DFT results

PBE0-D3(BJ)/SMD//B3LYP-D4 gives hydrolytic Si–N scission mediated by aqueous H$_3$PO$_4$ in a Si(NH$_2$)$_2$(OH)-N(SiH$_3$)$_2$ cluster representing silicon nitride (3 further explicit waters, etchant at 1 mol/L, an alternative to the lowest path found, associative path) (remark: this method missed its lab check; ωB97M-V's Si-N barriers are far below those from measured etch rates) a Gibbs free energy barrier at 25 °C (largest rise from the reactants or any preceding minimum) of 73.4 kJ/mol. ωB97M-V/C-PCM//B3LYP-D4 gives the aqueous cleavage of the Si-O bond of Si(OSiH3)2(NH2)-OSiH3 (a cluster model of silicon oxynitride) by HF (3 further explicit waters, etchant at 1 mol/L, associative path) (remark: this method missed its lab check; probably overstates the barrier, as another protonated group would leave first) a Gibbs free energy barrier at 25 °C (largest rise from the reactants or any preceding minimum) of 39.4 kJ/mol and a log10 k (Eyring, per bond, k in s⁻¹, 25 °C, 1 M etchant) of 5.9. PBE0-D3(BJ)/SMD//B3LYP-D4 gives the aqueous cleavage of the Hf-O bond of Hf(OH)3-OY(OH)2(H2O) (a cluster model of doped or mixed HfO2) by F⁻ (3 further explicit waters, etchant at 1 mol/L, a path on which the metal first binds the new group) (remark: this method missed its lab check; the metal has fewer neighbors than in many solids, so may react far more easily than its film; the metal may hold too few waters; ωB97M-V's barriers on metals are below measured ones; forms with a further bridge, which can be much lower, were left out) a Gibbs free energy barrier at 25 °C (largest rise from the reactants or any preceding minimum) of 50.5 kJ/mol and a log10 k (Eyring, per bond, k in s⁻¹, 25 °C, 1 M etchant) of 3.9. r²SCAN-D4/SMD//B3LYP-D4 predicts that the aqueous In–As oxidation reaction between H$_2$O$_2$ and the InCl$_2$(H$_2$O)–AsH$_2$ molecular cluster model of InAs (3 further explicit waters, etchant at 1 mol/L, an alternative to the lowest path found, multistep oxidation) (remark: this method missed its lab check; rough, as a constrained structure stands in for a saddle; the metal has fewer neighbors than in many solids, so may react far more easily than its film; the metal may hold too few waters; ωB97M-V's barriers on metals are below measured ones) has a Gibbs free energy barrier at 25 °C (largest rise from the reactants or any preceding minimum) of 60.1 kJ/mol. ωB97M-V/SMD//B3LYP-D4 gives aqueous-phase scission by OH⁻ of the Si–O linkage in the SiF$_3$–OB(OH)$_3$⁻ cluster representing borosilicate glass (3 further explicit waters, etchant at 1 mol/L, an alternative to the lowest path found, associative path) (remark: this method missed its lab check; continuum solvation is poor at so high a charge) a Gibbs free energy barrier at 25 °C (largest rise from the reactants or any preceding minimum) of 62.7 kJ/mol. ωB97M-V/C-PCM//B3LYP-D4 gives Si–Si bond breaking by HF attack on SiH(SiH$_3$)(OH)-SiH$_3$ in water (cluster model for Si) (3 further explicit waters, etchant at 1 mol/L, an alternative to the lowest path found, associative path) (remark: this method missed its lab check) a Gibbs free energy barrier at 25 °C (largest rise from the reactants or any preceding minimum) of 100.3 kJ/mol. ωB97M-V/SMD//B3LYP-D4 predicts that the Si–Si cleavage step in silicon wet etching by aqueous OH⁻ with N(CH$_3$)$_4$⁺ (cluster model Si(SiH$_3$)F$_2$-SiH$_3$) (3 further explicit waters, etchant at 1 mol/L, its parts already together, associative path) (remark: this method missed its lab check) has a Gibbs free energy barrier at 25 °C (largest rise from the reactants or any preceding minimum) of 41.2 kJ/mol and a log10 of the pseudo-first-order Eyring rate constant per bond in s⁻¹ at 25 °C and 1 mol/L preassociated etchant of 5.6. ωB97M-V/C-PCM//B3LYP-D4 predicts that aqueous Si-O scission with F⁻ as the etching species (Si(OSiH$_3$)$_2$(OH)-OH cluster for SiO$_2$) (3 further explicit waters, etchant at 1 mol/L, associative path) (remark: this method missed its lab check) has a Gibbs free energy barrier at 25 °C (largest rise from the reactants or any preceding minimum) of 76.9 kJ/mol and a log10 k (Eyring, per bond, k in s⁻¹, 25 °C, 1 M etchant) of -0.7. ωB97M-V/SMD//B3LYP-D4 gives the aqueous cleavage of the Ge-H bond of GeH(GeH3)2-H (a cluster model of germanium) by F⁻ (4 further explicit waters, etchant at 1 mol/L, direct path with no adduct) (remark: this method missed its lab check; ωB97M-V's barriers for Ge and SiGe are far above those from measured etch rates) a Gibbs free energy barrier at 25 °C (largest rise from the reactants or any preceding minimum) of 170.9 kJ/mol, a log10 k (Eyring, per bond, k in s⁻¹, 25 °C, 1 M etchant) of -17.2 and a log_10 of the per-bond second-order Eyring rate constant (M⁻¹ s⁻¹) at 25 °C in the dilute limit of -17.2. r²SCAN-D4/SMD//B3LYP-D4 gives aqueous Si-N bond scission in Si(OH)$_3$-NHSiH$_3$ (a cluster representing silicon nitride) by HF in the presence of H$_3$O⁺ (3 further explicit waters, etchant at 1 mol/L, its parts already together, associative path) (remark: this method missed its lab check; ωB97M-V's Si-N barriers are far below those from measured etch rates) a Gibbs free energy barrier at 25 °C (largest rise from the reactants or any preceding minimum) of 27.3 kJ/mol and a log10 of the pseudo-first-order Eyring rate constant per bond in s⁻¹ at 25 °C and 1 mol/L preassociated etchant of 8.0. r²SCAN-D4/SMD//B3LYP-D4 predicts that the aqueous cleavage of the Sn-O bond of Sn(OH)3-OGa(OH)2(H2O) (a cluster model of an oxide of In, Ga, Zn or Sn, such as IGZO or ITO) by HF with H3O⁺ (3 further explicit waters, etchant at 1 mol/L, its parts already together, a path on which the metal first binds the new group) (remark: this method missed its lab check; the metal has fewer neighbors than in many solids, so may react far more easily than its film; the metal may hold too few waters; ωB97M-V's barriers on metals are below measured ones; forms with a further bridge, which can be much lower, were left out) has a Gibbs free energy barrier at 25 °C (largest rise from the reactants or any preceding minimum) of 51.8 kJ/mol and a log10 of the pseudo-first-order Eyring rate constant per bond in s⁻¹ at 25 °C and 1 mol/L preassociated etchant of 3.7. LC-ωPBE-D3(BJ)/SMD//B3LYP-D4 predicts that the aqueous oxidation of the Si-Si bond of Si(OSiH3)(SiH3)2-SiH3 (a cluster model of silicon under its native oxide) by HO2⁻ (3 further explicit waters, etchant at 1 mol/L, multistep oxidation) (remark: this method missed its lab check; rough, as its top isn't a saddle) has a Gibbs free energy barrier at 25 °C (largest rise from the reactants or any preceding minimum) of 34.9 kJ/mol and a log10 k (Eyring, per bond, k in s⁻¹, 25 °C, 1 M etchant) of 6.7. r²SCAN-D4/SMD//B3LYP-D4 gives the cleavage of the Si(OH)$_2$-Si backbond by HF$_2$⁻ in water on an edge of the H-capped Si10 cage model of Si(100) (3 further explicit waters, etchant at 1 mol/L, associative path) (remark: this method missed its lab check) a Gibbs free energy barrier at 25 °C (largest rise from the reactants or any preceding minimum) of 40.8 kJ/mol and a log10 k (Eyring, per bond, k in s⁻¹, 25 °C, 1 M etchant) of 5.6. LC-ωPBE-D3(BJ)/SMD//B3LYP-D4 gives the aqueous cleavage of the Si-O bond of Si(OH)-O at a corner of the cube Si8O12, whose other corners bear H (a cluster model of SiO2) by HF with H3O⁺ (3 further explicit waters, etchant at 1 mol/L, its parts already together, associative path) (remark: this method missed its lab check) a Gibbs free energy barrier at 25 °C (largest rise from the reactants or any preceding minimum) of 86.5 kJ/mol and a log10 of the pseudo-first-order Eyring rate constant per bond in s⁻¹ at 25 °C and 1 mol/L preassociated etchant of -2.4. r²SCAN-D4/SMD//B3LYP-D4 gives the aqueous oxidation of the Si-Si bond of Si(SiH3)2(OH)-SiH3 (a cluster model of silicon) by HOCl (3 further explicit waters, etchant at 1 mol/L, an alternative to the lowest path found, multistep oxidation) (remark: this method missed its lab check) a Gibbs free energy barrier at 25 °C (largest rise from the reactants or any preceding minimum) of 68.9 kJ/mol. r²SCAN-D4/SMD//B3LYP-D4 predicts that aqueous germanium–germanium bond oxidation in the GeH(GeH$_3$)(OH)–GeH$_3$ cluster model of Ge with HO$_2$⁻ as the oxidant (3 further explicit waters, etchant at 1 mol/L, one-step oxidation) (remark: this method missed its lab check; ωB97M-V's barriers for Ge and SiGe are far above those from measured etch rates) has a Gibbs free energy barrier at 25 °C (largest rise from the reactants or any preceding minimum) of 40.8 kJ/mol and a log10 k (Eyring, per bond, k in s⁻¹, 25 °C, 1 M etchant) of 5.6. ωB97M-V/C-PCM//B3LYP-D4 predicts that the aqueous Sn(OH)$_3$-OSn(OH)$_3$ + OH⁻ reaction (Sn–O cleavage, SnO$_2$ cluster model) (2 further explicit waters, etchant at 1 mol/L, hydrolysis) (remark: this method missed its lab check; the metal has fewer neighbors than in many solids, so may react far more easily than its film; the metal may hold too few waters; ωB97M-V's barriers on metals are below measured ones; forms with a further bridge, which can be much lower, were left out) has a Gibbs free energy barrier at 25 °C (largest rise from the reactants or any preceding minimum) of 49.6 kJ/mol and a log10 k (Eyring, per bond, k in s⁻¹, 25 °C, 1 M etchant) of 4.1. LC-ωPBE-D3(BJ)/SMD//B3LYP-D4 gives Ge-H bond cleavage in Ge(SiH$_3$)$_3$-H (a cluster model of SiGe) by F⁻ in aqueous solution (3 further explicit waters, etchant at 1 mol/L, an alternative to the lowest path found, direct path with no adduct) (remark: this method missed its lab check; ωB97M-V's barriers for Ge and SiGe are far above those from measured etch rates) a Gibbs free energy barrier at 25 °C (largest rise from the reactants or any preceding minimum) of 203.5 kJ/mol. ωB97M-V/SMD//B3LYP-D4 predicts that Si-O hydrolysis of Si(OH)$_3$-OZr(OH)$_3$ (Zr silicate cluster) aided by H$_3$PO$_4$(aq) (3 further explicit waters, etchant at 1 mol/L, associative path) (remark: this method missed its lab check; the metal has fewer neighbors than in many solids, so may react far more easily than its film; the metal may hold too few waters; forms with a further bridge, which can be much lower, were left out) has a Gibbs free energy barrier at 25 °C (largest rise from the reactants or any preceding minimum) of 85.8 kJ/mol and a log10 k (Eyring, per bond, k in s⁻¹, 25 °C, 1 M etchant) of -2.2. ωB97M-V/SMD//B3LYP-D4 predicts that the aqueous cleavage of the In-P bond of InCl2(H2O)-PH2 (a cluster model of InP) by water (3 further explicit waters, in pure water, hydrolysis) (remark: this method missed its lab check; the metal has fewer neighbors than in many solids, so may react far more easily than its film; the metal may hold too few waters; ωB97M-V's barriers on metals are below measured ones) has a Gibbs free energy barrier at 25 °C (largest rise from the reactants or any preceding minimum) of 85.8 kJ/mol and a common logarithm of the transition-state theory (TST) rate per bond per second in pure water at 25 °C of -2.2. ωB97M-V/C-PCM//B3LYP-D4 predicts that wet-chemical Si-H bond oxidation by aqueous H$_2$O$_2$ in a SiH$_2$(GeH$_3$)-H cluster representing SiGe (3 further explicit waters, etchant at 1 mol/L, multistep oxidation) (remark: this method missed its lab check) has a Gibbs free energy barrier at 25 °C (largest rise from the reactants or any preceding minimum) of 139.3 kJ/mol and a log10 k (Eyring, per bond, k in s⁻¹, 25 °C, 1 M etchant) of -11.6. r²SCAN-D4/SMD//B3LYP-D4 predicts that the aqueous cleavage of the Si-C bond of Si(OSiH3)3-CH3 (a cluster model of a low-k organosilicate) by H3PO4 (3 further explicit waters, etchant at 1 mol/L, direct path with no adduct) (remark: this method missed its lab check) has a Gibbs free energy barrier at 25 °C (largest rise from the reactants or any preceding minimum) of 175.5 kJ/mol and a log10 k (Eyring, per bond, k in s⁻¹, 25 °C, 1 M etchant) of -18.0. LC-ωPBE-D3(BJ)/SMD//B3LYP-D4 predicts that the breaking of the Si–N bond by aqueous HF in a Si(NHSiH$_3$)(OSiH$_3$)(OH)-NHSiH$_3$ cluster representing silicon oxynitride (3 further explicit waters, etchant at 1 mol/L, an alternative to the lowest path found, associative path) (remark: this method missed its lab check; ωB97M-V's Si-N barriers are far below those from measured etch rates) has a Gibbs free energy barrier at 25 °C (largest rise from the reactants or any preceding minimum) of 54.0 kJ/mol. ωB97M-V/C-PCM//B3LYP-D4 gives the aqueous cleavage of the Si-O bond of SiF2-O in the ring SiF2O(SiH2O)3 (a cluster model of SiO2) by water (helped by H3PO4) (3 further explicit waters, etchant at 1 mol/L, associative path) (remark: this method missed its lab check) a Gibbs free energy barrier at 25 °C (largest rise from the reactants or any preceding minimum) of 57.0 kJ/mol and a log10 k (Eyring, per bond, k in s⁻¹, 25 °C, 1 M etchant) of 2.8. r²SCAN-D4/SMD//B3LYP-D4 gives HBr-mediated In–As bond scission in the InAs model cluster In(OH)$_2$(H$_2$O)-AsH$_2$ in water (3 further explicit waters, etchant at 1 mol/L, its parts already together, a path on which the metal first binds the new group) (remark: this method missed its lab check; the metal has fewer neighbors than in many solids, so may react far more easily than its film; the metal may hold too few waters; ωB97M-V's barriers on metals are below measured ones) a Gibbs free energy barrier at 25 °C (largest rise from the reactants or any preceding minimum) of 90.3 kJ/mol and a log10 of the pseudo-first-order Eyring rate constant per bond in s⁻¹ at 25 °C and 1 mol/L preassociated etchant of -3.0. PBE0-D3(BJ)/SMD//B3LYP-D4 predicts that neutral aqueous hydrolysis of Si(GeH$_3$)(OH)$_2$–GeH$_3$ (a cluster mimicking SiGe) at the Si–Ge bond (3 further explicit waters, in pure water, associative path) (remark: this method missed its lab check; ωB97M-V's barriers for Ge and SiGe are far above those from measured etch rates) has a Gibbs free energy barrier at 25 °C (largest rise from the reactants or any preceding minimum) of 73.5 kJ/mol and a common logarithm of the transition-state theory (TST) rate per bond per second in pure water at 25 °C of -0.1. PBE0-D3(BJ)/SMD//B3LYP-D4 predicts that the aqueous cleavage of the Si-O bond of Si(OSiH3)3-OSiH3 (a cluster model of SiO2) by OH⁻ (3 further explicit waters, etchant at 1 mol/L, associative path) (remark: this method missed its lab check) has a Gibbs free energy barrier at 25 °C (largest rise from the reactants or any preceding minimum) of 63.3 kJ/mol and a log10 k (Eyring, per bond, k in s⁻¹, 25 °C, 1 M etchant) of 1.7. LC-ωPBE-D3(BJ)/SMD//B3LYP-D4 predicts that rupture of the Si–O linkage of Si(OH)$_3$-OSiH$_3$ (a molecular model of SiO$_2$) on attack by HF together with CH3COOH in water (3 further explicit waters, etchant at 1 mol/L, its parts already together, associative path) (remark: this method missed its lab check) has a Gibbs free energy barrier at 25 °C (largest rise from the reactants or any preceding minimum) of 49.0 kJ/mol and a log10 of the pseudo-first-order Eyring rate constant per bond in s⁻¹ at 25 °C and 1 mol/L preassociated etchant of 4.2. LC-ωPBE-D3(BJ)/SMD//B3LYP-D4 gives H$_2$SO$_4$-facilitated water attack on cluster-modeled SiO$_2$ (SiF$_3$-OSi(OH)$_3$) with Si-O bond rupture in an aqueous medium (3 further explicit waters, etchant at 1 mol/L, its parts already together, an alternative to the lowest path found, associative path) (remark: this method missed its lab check; rough, as a constrained structure stands in for a saddle; the vibrations don't confirm a saddle) a Gibbs free energy barrier at 25 °C (largest rise from the reactants or any preceding minimum) of 61.3 kJ/mol. r²SCAN-D4/SMD//B3LYP-D4 gives the aqueous cleavage of the Si-O bond of Si(OSiH3)2F-OSiH3 (a cluster model of SiO2) by water (helped by NH4⁺) (3 further explicit waters, etchant at 1 mol/L, associative path) (remark: this method missed its lab check) a Gibbs free energy barrier at 25 °C (largest rise from the reactants or any preceding minimum) of 60.9 kJ/mol and a log10 k (Eyring, per bond, k in s⁻¹, 25 °C, 1 M etchant) of 2.1. r²SCAN-D4/SMD//B3LYP-D4 predicts that the H2NCH2CH2NH2-assisted aqueous reaction Si(NHSiH$_3$)$_3$-NH$_2$ + H2O (Si–N cleavage, silicon nitride cluster model) (3 further explicit waters, etchant at 1 mol/L, an alternative to the lowest path found, associative path) (remark: this method missed its lab check; ωB97M-V's Si-N barriers are far below those from measured etch rates) has a Gibbs free energy barrier at 25 °C (largest rise from the reactants or any preceding minimum) of 61.2 kJ/mol. ωB97M-V/SMD//B3LYP-D4 predicts that the aqueous scission of the germanium–oxygen bond in GeF$_3$-OGe(OH)$_3$ (a molecular model for GeO$_2$) by HF in the presence of H$_3$O⁺ (3 further explicit waters, etchant at 1 mol/L, its parts already together, an alternative to the lowest path found, associative path) (remark: this method missed its lab check; rough, as a constrained structure stands in for a saddle) has a Gibbs free energy barrier at 25 °C (largest rise from the reactants or any preceding minimum) of 40.6 kJ/mol.